First-principles data

[HSE06 on r2SCAN geometries] a-InGaZnO4, H on metal at an O vacancy holding one H (charge -1; with two electrons trapped on metals) (remark: such values missed their lab check, which had only other elements; a learned potential made the glass; most sites may ionize in a larger cell; some sites aren't minima in HSE06; some sites include a lasting rearrangement of the glass; most sites are probably less stable than at charge +1): mean ²H abs(C_Q), 9 sites bonded to 2 In = 0.064 MHz, magnitude of the ²H quadrupole coupling constant C_Q (e²qQ/h), mean of 7 sites bonded to 1 In and 1 Ga = 0.075 MHz, magnitude of the ²H quadrupole coupling constant C_Q (e²qQ/h), mean of 13 sites bonded to 1 In and 1 Zn = 0.059 MHz, mean ²H abs(C_Q), 7 sites bonded to 2 Zn = 0.070 MHz
[r²SCAN] amorphous oxide of In and Ga in the atomic ratio 1:1, H on metal at an O vacancy holding one H (charge +1) (remark: such values missed their lab check, which had only other elements; a learned potential made the glass; some sites aren't minima in HSE06; some sites include a lasting rearrangement of the glass): unsigned quadrupolar coupling C_Q of the ²H nucleus, average of 24 sites = 0.065 MHz, unsigned quadrupolar coupling C_Q of the ²H nucleus, lowest value among 24 sites = 0.038 MHz, max. absolute ²H QCC (C_Q, 24 sites) = 0.097 MHz, 1σ scatter of absolute ²H C_Q values over 24 sites = 0.016 MHz, mean ²H abs(C_Q), 3 sites bonded to 2 Ga = 0.064 MHz, mean ²H abs(C_Q), 5 sites bonded to 2 In = 0.055 MHz
[HSE06 on r2SCAN geometries] a-In–Ga–Zn–O with cation ratio In:Ga:Zn = 1:1:2, H on metal at interstitial H (charge -1) (remark: such values missed their lab check, which had only other elements; a learned potential made the glass; some sites include a lasting rearrangement of the glass; most sites probably have a lower form): magnitude of the ²H quadrupole coupling constant C_Q (e²qQ/h), mean of 10 sites bonded to 1 In and 1 Zn = 0.064 MHz, mean ²H abs(C_Q), 7 sites bonded to 2 Zn = 0.046 MHz
[r²SCAN] a-In–Ga–Zn–O with cation ratio In:Ga:Zn = 1:1:4, hydroxyl's H at an O vacancy holding two H (charge +2) (remark: such values missed their lab check, which had only other elements; a learned potential made the glass; some sites aren't minima in HSE06): unsigned quadrupolar coupling C_Q of the ²H nucleus, average of 6 sites = 0.263 MHz, unsigned quadrupolar coupling C_Q of the ²H nucleus, lowest value among 6 sites = 0.229 MHz, max. absolute ²H QCC (C_Q, 6 sites) = 0.301 MHz, 1σ scatter of absolute ²H C_Q values over 6 sites = 0.024 MHz
[LAK on r2SCAN geometries] amorphous In-Zn oxide (In:Zn = 1:1), H on metal at an O vacancy holding two H (charge 0) (remark: such values missed their lab check, which had only other elements; a learned potential made the glass; some sites aren't minima in HSE06; some sites include a lasting rearrangement of the glass): unsigned quadrupolar coupling C_Q of the ²H nucleus, average of 14 sites = 0.059 MHz, unsigned quadrupolar coupling C_Q of the ²H nucleus, lowest value among 14 sites = 0.038 MHz, max. absolute ²H QCC (C_Q, 14 sites) = 0.094 MHz, 1σ scatter of absolute ²H C_Q values over 14 sites = 0.015 MHz, mean ²H abs(C_Q), 5 sites bonded to 2 In = 0.065 MHz, mean ²H abs(C_Q), 3 sites bonded to 3 In = 0.051 MHz
[LAK on r2SCAN geometries] a-In–Ga–Zn–O with cation ratio In:Ga:Zn = 4:1:1, hydroxyl's H at an O vacancy holding two H (charge +2) (remark: such values missed their lab check, which had only other elements; a learned potential made the glass; some sites aren't minima in HSE06; some sites include a lasting rearrangement of the glass): unsigned quadrupolar coupling C_Q of the ²H nucleus, average of 7 sites = 0.233 MHz, unsigned quadrupolar coupling C_Q of the ²H nucleus, lowest value among 7 sites = 0.161 MHz, max. absolute ²H QCC (C_Q, 7 sites) = 0.301 MHz, 1σ scatter of absolute ²H C_Q values over 7 sites = 0.052 MHz
[LAK on r2SCAN geometries] amorphous oxide of In and Ga in the atomic ratio 3:1, H on metal at an O vacancy holding one H (charge +1) (remark: such values missed their lab check, which had only other elements; a learned potential made the glass; some sites aren't minima in HSE06; some sites include a lasting rearrangement of the glass): unsigned quadrupolar coupling C_Q of the ²H nucleus, average of 24 sites = 0.049 MHz, unsigned quadrupolar coupling C_Q of the ²H nucleus, lowest value among 24 sites = 0.024 MHz, max. absolute ²H QCC (C_Q, 24 sites) = 0.086 MHz, 1σ scatter of absolute ²H C_Q values over 24 sites = 0.019 MHz, mean ²H abs(C_Q), 9 sites bonded to 2 In = 0.042 MHz, mean ²H abs(C_Q), 5 sites bonded to 3 In = 0.031 MHz
[HSE06 on r2SCAN geometries] amorphous oxide of In and Zn in the atomic ratio 5:1, H on metal at interstitial H (charge -1) (remark: such values missed their lab check, which had only other elements; a learned potential made the glass; some sites aren't minima in HSE06; some sites include a lasting rearrangement of the glass; most sites probably have a lower form): magnitude of the ²H quadrupole coupling constant C_Q (e²qQ/h), mean of 4 sites bonded to 1 In and 1 Zn = 0.054 MHz
[HSE06 on r2SCAN geometries] amorphous In-Ga-Zn oxide (In:Ga:Zn = 1:2:1), H on metal at an O vacancy holding one H (charge -1; with two electrons trapped on metals) (remark: such values missed their lab check, which had only other elements; a learned potential made the glass; some sites may ionize in a larger cell; some sites aren't minima in HSE06; some sites include a lasting rearrangement of the glass; most sites are probably less stable than at charge +1): magnitude of the ²H quadrupole coupling constant C_Q (e²qQ/h), mean of 5 sites bonded to 1 Ga and 1 Zn = 0.078 MHz, magnitude of the ²H quadrupole coupling constant C_Q (e²qQ/h), mean of 6 sites bonded to 1 In and 1 Zn = 0.062 MHz
[LAK on r2SCAN geometries] a-In–Ga–Zn–O with cation ratio In:Ga:Zn = 2:1:1, H on metal at an O vacancy holding one H (charge +1) (remark: such values missed their lab check, which had only other elements; a learned potential made the glass; some sites include a lasting rearrangement of the glass): magnitude of the ²H quadrupole coupling constant C_Q (e²qQ/h), mean of 4 sites bonded to 1 In and 1 Ga = 0.068 MHz, magnitude of the ²H quadrupole coupling constant C_Q (e²qQ/h), mean of 3 sites bonded to 1 In and 1 Zn = 0.064 MHz
[r²SCAN] a-In–Ga–Zn–O with cation ratio In:Ga:Zn = 1:3:6, hydroxyl's H at interstitial H (charge -1; with two electrons trapped on metals) (remark: such values missed their lab check, which had only other elements; a learned potential made the glass; some sites may ionize in a larger cell; some sites include a lasting rearrangement of the glass; most sites are probably less stable than at charge +1): unsigned quadrupolar coupling C_Q of the ²H nucleus, average of 32 sites = 0.245 MHz, unsigned quadrupolar coupling C_Q of the ²H nucleus, lowest value among 32 sites = 0.185 MHz, max. absolute ²H QCC (C_Q, 32 sites) = 0.302 MHz, 1σ scatter of absolute ²H C_Q values over 32 sites = 0.035 MHz, absolute ²H quadrupole coupling constant C_Q, averaged over the 7 sites where the attached O is coordinated by 1 Ga and 1 Zn = 0.258 MHz, absolute ²H quadrupole coupling constant C_Q, averaged over the 9 sites where the attached O is coordinated by 1 Ga and 2 Zn = 0.240 MHz